When sodium plumbite (Na2PbO2) [Pbcn, No. 60] (T/K = 300) is calculated with r2SCAN, the a-axis lattice thermal conductivity of a single 100 nm grain is 0.56 W/m-K, the single-grain lattice thermal conductivity κl (b axis, 100 nm grain) is 0.88 W/m-K and the intragrain lattice thermal conductivity along c for a grain size of 100 nm is 1.2 W/m-K. When Lu6WO12 [R-3] (at 600 K) is calculated with r2SCAN, the a-axis lattice thermal conductivity of a single 100 nm grain is 1.7 W/m-K, the single-grain lattice thermal conductivity κl (b axis, 100 nm grain) is 1.7 W/m-K and the intragrain lattice thermal conductivity along c for a grain size of 100 nm is 2.1 W/m-K. We ran r2SCAN on Cu2MnGaS4 [I-42m, No. 121] (T/K = 300) (remark: metallic, and in good metals electrons carry most of the heat; the lattice part leaves out scattering by electrons, so may be too high) and found that its a-axis lattice thermal conductivity of a single 100 nm grain is 5.1 W/m-K, its single-grain lattice thermal conductivity κl (b axis, 100 nm grain) is 5.1 W/m-K and its intragrain lattice thermal conductivity along c for a grain size of 100 nm is 4.9 W/m-K. When AlSnO(BO3) [Pnma, No. 62] (T/K = 600) is calculated with r2SCAN, the a-axis lattice thermal conductivity of a single 100 nm grain is 2.5 W/m-K, the single-grain lattice thermal conductivity κl (b axis, 100 nm grain) is 4.0 W/m-K and the intragrain lattice thermal conductivity along c for a grain size of 100 nm is 2.5 W/m-K. We ran r2SCAN on LiMgPO4 [Pnma] (at 300 K) and found that its a-axis lattice thermal conductivity of a single 100 nm grain is 3.5 W/m-K, its single-grain lattice thermal conductivity κl (b axis, 100 nm grain) is 4.9 W/m-K and its intragrain lattice thermal conductivity along c for a grain size of 100 nm is 4.4 W/m-K. We ran r2SCAN on Ag2ZnIn2S5 [Cm, No. 8] (T/K = 300) and found that its a-axis lattice thermal conductivity of a single 100 nm grain is 0.77 W/m-K, its single-grain lattice thermal conductivity κl (b axis, 100 nm grain) is 1.5 W/m-K and its intragrain lattice thermal conductivity along c for a grain size of 100 nm is 0.63 W/m-K. We ran r2SCAN on Sr2SnO(PO4)2 [C2/c, No. 15] (T/K = 300) and found that its a-axis lattice thermal conductivity of a single 100 nm grain is 1.8 W/m-K, its single-grain lattice thermal conductivity κl (b axis, 100 nm grain) is 1.3 W/m-K and its intragrain lattice thermal conductivity along c for a grain size of 100 nm is 1.6 W/m-K. We ran r2SCAN on Al2GeO5 [Cmcm, No. 63] (T/K = 600) and found that its a-axis lattice thermal conductivity of a single 100 nm grain is 4.2 W/m-K, its single-grain lattice thermal conductivity κl (b axis, 100 nm grain) is 3.7 W/m-K and its intragrain lattice thermal conductivity along c for a grain size of 100 nm is 4.4 W/m-K. When BaCaSi [P4/nmm] (at 600 K) is calculated with r2SCAN, the a-axis lattice thermal conductivity of a single 100 nm grain is 1.2 W/m-K, the single-grain lattice thermal conductivity κl (b axis, 100 nm grain) is 1.2 W/m-K and the intragrain lattice thermal conductivity along c for a grain size of 100 nm is 0.56 W/m-K. We ran r2SCAN+rVV10 on 6R-PbI2 [R-3m] (at 300 K) and found that its a-axis lattice thermal conductivity of a single 100 nm grain is 0.79 W/m-K, its single-grain lattice thermal conductivity κl (b axis, 100 nm grain) is 0.79 W/m-K and its intragrain lattice thermal conductivity along c for a grain size of 100 nm is 0.36 W/m-K. We ran r2SCAN+U on glaucochroite (CaMnSiO4) (T/K = 600) and found that its a-axis lattice thermal conductivity of a single 100 nm grain is 1.7 W/m-K, its single-grain lattice thermal conductivity κl (b axis, 100 nm grain) is 2.4 W/m-K and its intragrain lattice thermal conductivity along c for a grain size of 100 nm is 2.6 W/m-K. We ran r2SCAN+rVV10 on ZnGaSnSb3 [Imm2] (at 300 K) and found that its a-axis lattice thermal conductivity of a single 100 nm grain is 6.5 W/m-K, its single-grain lattice thermal conductivity κl (b axis, 100 nm grain) is 6.3 W/m-K and its intragrain lattice thermal conductivity along c for a grain size of 100 nm is 3.5 W/m-K. When Si2Te [Cmcm, No. 63] (T/K = 300) is calculated with r2SCAN+rVV10, the a-axis lattice thermal conductivity of a single 100 nm grain is 17 W/m-K, the single-grain lattice thermal conductivity κl (b axis, 100 nm grain) is 0.66 W/m-K and the intragrain lattice thermal conductivity along c for a grain size of 100 nm is 11 W/m-K. When alpha-potassium yttrium double tungstate (T/K = 600) is calculated with r2SCAN, the a-axis lattice thermal conductivity of a single 100 nm grain is 1.4 W/m-K, the single-grain lattice thermal conductivity κl (b axis, 100 nm grain) is 1.1 W/m-K and the intragrain lattice thermal conductivity along c for a grain size of 100 nm is 1.9 W/m-K. We ran r2SCAN+rVV10 on BaSr2CaSe4 [P2/m, No. 10] (T/K = 600) and found that its a-axis lattice thermal conductivity of a single 100 nm grain is 1.7 W/m-K, its single-grain lattice thermal conductivity κl (b axis, 100 nm grain) is 1.9 W/m-K and its intragrain lattice thermal conductivity along c for a grain size of 100 nm is 1.7 W/m-K. When BaCa4Co2N4 [P4/ncc, No. 130] (T/K = 300) is calculated with r2SCAN, the a-axis lattice thermal conductivity of a single 100 nm grain is 2.2 W/m-K, the single-grain lattice thermal conductivity κl (b axis, 100 nm grain) is 2.2 W/m-K and the intragrain lattice thermal conductivity along c for a grain size of 100 nm is 3.7 W/m-K.